r2SCAN predicts that Ag2Se2O7 (space group P21/c) has a hole mass (at 5° from [101]) of 1.3 m_e, a hole mass (along b) of 2.5 m_e and a hole mass (at 14° from [10−1]) of 18 m_e.
r2SCAN gives CaYAg2 (space group P4/mmm) a permittivity at 633 nm (ε1) of -3.0 and a permittivity at 633 nm (ε2) of 4.7.
r2SCAN predicts that ScMgPdAg (space group F-43m) has an interband ε2 (0.5 eV) of 112, an interband ε2 (0.75 eV) of 26, an interband ε2 (1 eV) of 9.5, an interband ε2 (1.25 eV) of 5.3, an interband ε2 (1.5 eV) of 4.1 and an interband ε2 (2 eV) of 6.0.
r2SCAN+rVV10 gives CrSbSe4 (space group C2/m) a volume of 23.9 Å³/atom.
r2SCAN+rVV10 predicts that C12H14CoN4O6S2 (space group P21/c) has a net magnetic moment of 0.08 μB/atom.
r2SCAN gives Ca3YMg4 (space group P4/mmm) an absorption of a small sphere in water (400 to 700 nm) of 29 μm²/μm³ and an absorption of a small sphere in water (700 to 1350 nm) of 8.1 μm²/μm³.
r2SCAN gives MnPt5Sb (space group P4/mmm) a mean Bader basin volume (Mn) of 9.7 Å³, a mean Bader basin volume (Pt) of 18.3 Å³ and a mean Bader basin volume (Sb) of 16.8 Å³.
r2SCAN+rVV10 predicts that SrHoAgTe3 (space group P21/m) (remark: 4f levels left out) has an energy above hull of 0.0 meV/atom, a density of 6.63 g/cm³ and a formation energy with spin-orbit coupling of -1.406 eV/atom.
r2SCAN predicts that Mg4PtSn (space group C2/c) has an interband ε2 (0.5 eV) of 76, an interband ε2 (0.75 eV) of 52, an interband ε2 (1 eV) of 38, an interband ε2 (1.25 eV) of 32, an interband ε2 (1.5 eV) of 32 and an interband ε2 (2 eV) of 23.
r2SCAN predicts that TiCrB (space group C2/m) has an absorption of a small sphere in water (400 to 700 nm) of 10 μm²/μm³ and an absorption of a small sphere in water (700 to 1350 nm) of 4.3 μm²/μm³.
r2SCAN gives MgAgZn (space group Imma) a resistivity times mean free path along worst axis of 15.6 ×10⁻¹⁶ Ω m².
r2SCAN gives La2Ir3ZnP4 (space group P-4m2) a states at the Fermi level of 0.33 per eV per atom.
r2SCAN gives Sr2NiPt2 (space group Immm) a states at Fermi level with spin-orbit coupling of 0.42 per eV per atom.
r2SCAN predicts that La2Au2In (space group P4/mbm) has an interband ε2 (0.5 eV) of 64, an interband ε2 (0.75 eV) of 43, an interband ε2 (1 eV) of 38, an interband ε2 (1.25 eV) of 28, an interband ε2 (1.5 eV) of 20 and an interband ε2 (2 eV) of 16.
r2SCAN gives Eu2Sn2O7 (space group Fd-3m) an other spins edge below the valence band top of 0.38 eV and an other spins edge above the conduction band bottom of 2.90 eV.
r2SCAN predicts that Zn2GaAl4 (space group R-3m) has an absorption of a small sphere in water (400 to 700 nm) of 3.1 μm²/μm³ and an absorption of a small sphere in water (700 to 1350 nm) of 0.95 μm²/μm³.
r2SCAN predicts that NiMn4O8 (space group C2/m) has a mean spins with what they induce (Ni) of 1.79 μB.
r2SCAN gives Pt12Sn3Bi (space group P4/mmm) a states at the Fermi level of 0.27 per eV per atom.
r2SCAN predicts that Hf3ZrSi4 (space group Pm) has a states at the Fermi level per eV per atom of its element (Hf 5d) of 0.30, a states at the Fermi level per eV per atom of its element (Zr 4d) of 0.32 and a states at the Fermi level per eV per atom of its element (Si 3p) of 0.057.
r2SCAN predicts that CaFeAl4 (space group Pmma) has an electrons per atom (filled shells, Fe 3d) of 7.1, a band centre from the Fermi level (filled shells, Fe 3d) of -2.03 eV, an electrons per atom (filled shells, Al 3p) of 2.4 and a band centre from the Fermi level (filled shells, Al 3p) of -3.16 eV.
r2SCAN+U predicts that NaSr3CoO6 (space group R-3c) has a calculated band gap of 0.96 eV.
r2SCAN predicts that Mg4Pd15Cu (space group P4/mmm) has an absorption of a small sphere in water (400 to 700 nm) of 18 μm²/μm³ and an absorption of a small sphere in water (700 to 1350 nm) of 4.6 μm²/μm³.
r2SCAN predicts that CaIr2Ga2 (space group I4/mmm) has an electrons per atom (filled shells, Ir 5d) of 8.2, a band centre from the Fermi level (filled shells, Ir 5d) of -2.92 eV, an electrons per atom (filled shells, Ga 4s) of 1.2, a band centre from the Fermi level (filled shells, Ga 4s) of -7.07 eV, an electrons per atom (filled shells, Ga 4p) of 2.2 and a band centre from the Fermi level (filled shells, Ga 4p) of -3.89 eV.
r2SCAN gives Hf6AlN (space group R-3) an elastic constant (C15) of -19.8 GPa.